Simulation summary

Electrons in Sr3SeS2 in P-3m1 was studied in HSE06 with spin–orbit coupling, where its thermoelectric power (TEP) at 300 K with doping of 1e+18 per cubic centimetre equals -491 μV K⁻¹, its thermoelectric power (TEP) at 300 K with doping of 1e+19 per cubic centimetre equals -296 μV K⁻¹, its thermoelectric power (TEP) at 300 K with doping of 1e+20 per cubic centimetre equals -121 μV K⁻¹ and its thermoelectric power (TEP) at 300 K with doping of 1e+21 per cubic centimetre equals -31 μV K⁻¹.